{"compound": "ReOs6", "space_group": "Pnma", "method": "a learned potential, Reuss's bound at 300 K, on a structure that the potential relaxed and DFT didn't", "Reuss bulk modulus at 300 K by a learned potential [GPa]": 404}
{"compound": "h-InMnO3", "space_group": "P6_3cm", "method": "a learned potential, Reuss's bound at 300 K, on a structure that the potential relaxed and DFT didn't", "Reuss bulk modulus at 300 K by a learned potential [GPa]": 183.1}